Calculated properties

rhombohedral Mg3 O6 Te1 in #146 by r²SCAN → D_calc 4.68 g cm⁻³, energy above the lowest-energy combination of other phases 11 meV/atom, cohesive energy per atom 4.78 eV atom⁻¹; vs experimental value: Mg3 O6 Te1 (rhombohedral Mg3 O6 Te1 type, R-3): density 4.47 g/cm³ (X-ray density)
CuAsSe2 in Pnma by r2SCAN+rVV10 → D_calc 5.66 g cm⁻³, energy above the lowest-energy combination of other phases 23 meV/atom, cohesive energy per atom 3.29 eV atom⁻¹
monoclinic K2 Mo1 O4 in #12 by r²SCAN → D_calc 3.12 g cm⁻³, energy above the lowest-energy combination of other phases -135 meV/atom, cohesive energy per atom 4.95 eV atom⁻¹; vs experimental value: density 3.105 g/cm³ (monoclinic, X-ray powder diffraction)
orthorhombic Ca1 Pd3 in #62, spin-restricted by r²SCAN → D_calc 8.23 g cm⁻³, cohesive energy per atom 4.05 eV atom⁻¹, D(EF) 0.42 per eV per atom
tetragonal Sn2 Th3 in #127 by PBE → D_calc 10.14 g cm⁻³, energy above the lowest-energy combination of other phases -1 meV/atom, cohesive energy per atom 5.57 eV atom⁻¹, D(EF) 0.95 per eV per atom
LaPtGeSi2 in Imm2 by r²SCAN → D_calc 8.09 g cm⁻³, energy above the lowest-energy combination of other phases 45 meV/atom, cohesive energy per atom 5.40 eV atom⁻¹, D(EF) 0.24 per eV per atom
tetragonal Co1 Ga5 Tb1 in #123 by r²SCAN → D_calc 7.94 g cm⁻³, energy above the lowest-energy combination of other phases -2 meV/atom, D(EF) 0.26 per eV per atom
Al3BO6 in Pnma by r²SCAN → D_calc 3.77 g cm⁻³, energy above the lowest-energy combination of other phases 14 meV/atom, cohesive energy per atom 6.53 eV atom⁻¹
KMg2Pt in Cmcm by r2SCAN+rVV10 → D_calc 4.38 g cm⁻³, energy above the lowest-energy combination of other phases 194 meV/atom, cohesive energy per atom 3.00 eV atom⁻¹, D(EF) 0.43 per eV per atom
cubic Bi2 Pd1 in #225 by r2SCAN+rVV10 → D_calc 11.22 g cm⁻³, cohesive energy per atom 3.40 eV atom⁻¹, D(EF) 0.34 per eV per atom; vs experimental value: Bi2 Pd1 (α, C2/m): density 11.65 g/cm³ (X-ray density)
LiCdPO4 in Pnma by r²SCAN → D_calc 4.40 g cm⁻³, energy above the lowest-energy combination of other phases -1 meV/atom, cohesive energy per atom 4.74 eV atom⁻¹
triclinic Cl4 Na1 Tb1 in #2 by r2SCAN+rVV10 → D_calc 3.66 g cm⁻³, energy above the lowest-energy combination of other phases 3 meV/atom
CoSn2TaS8 in P1 by r2SCAN+rVV10 → D_calc 4.81 g cm⁻³, energy above the lowest-energy combination of other phases 64 meV/atom, cohesive energy per atom 4.37 eV atom⁻¹
trigonal Ba1 I6 Mg2 in #162 by r2SCAN+rVV10 → D_calc 4.29 g cm⁻³, energy above the lowest-energy combination of other phases 78 meV/atom
Ag3SBr in R3 by r²SCAN → D_calc 6.46 g cm⁻³, energy above the lowest-energy combination of other phases 13 meV/atom, cohesive energy per atom 2.82 eV atom⁻¹
tetragonal Ru1 Si1 Tm1 in #129 by r²SCAN → D_calc 8.92 g cm⁻³, energy above the lowest-energy combination of other phases 18 meV/atom, D(EF) 0.54 per eV per atom